Task: estimate the LDA result for tetragonal CuAg₂ in I4/mmm.
Answer: mean atomic volume 14.4 A^3/atom